- bare Mo(110) as against amorphous SiO₂ with 4.1 × 10¹⁴ OH/cm², initial uptake of HfCl4 after the inhibitor butanal (100 Pa; a full layer wherever it stays), precursor at 10 Pa: transition-state theory on rev-vdW-DF2//r²SCAN+rVV10 (no better than guessing on published processes) (remark: this method missed its lab check on sticking probabilities; first steps on ideal surfaces, not a film's selectivity; one patch of a glass that a learned potential made; the limits are for a further step that takes 1 s or no time; the slab has a lower form; this approach missed its lab check on selectivity; uptake on Mo(110) may be too high) lower limit of log10 of the uptake rate on Mo(110) over that on SiO2 (150 °C) -23.9, lower limit of log10 of the uptake rate on Mo(110) over that on SiO2 (250 °C) -22.1, lower limit of log10 of the uptake rate on Mo(110) over that on SiO2 (350 °C) -20.6, upper limit of log10 of the uptake rate on Mo(110) over that on SiO2 (150 °C) -11.6, upper limit of log10 of the uptake rate on Mo(110) over that on SiO2 (250 °C) -9.8, upper limit of log10 of the uptake rate on Mo(110) over that on SiO2 (350 °C) -8.1